DFT results

Formula, Symmetry, Method, B_0 [GPa]
SbB7O12, P-1, r2SCAN, 25
Cs₂O₁₀Sc₂Ti₃, C2/c, r²SCAN+U+rVV10, 76
Li8Hf3TiN8, P-1, r2SCAN, 133
AlLa₃NiS₇, P6₃, r2SCAN, 59